Computed values

| crystal | space group | case | theory | CBM depth below vacuum [eV] |
|---|---|---|---|---|
| zinc hafnium nitride ZnHfN₂ | No. 166 | (112̄0)-oriented surface, film thickness 9.9 Å | PBEsol | 2.90 |